DFT results

Si(110):Cl, neutral S atom on Si's site, surface cell area 1.25 nm² by r²SCAN+rVV10 (remark: includes the strain of a crowded layer) -> average bond length between S in the second atomic layer and its host neighbors 2.30 angstrom, d̄_S-host, fourth atomic layer 2.48 angstrom, mean sulfur–host bond length in the top atomic layer without the Cl on that site 2.28 angstrom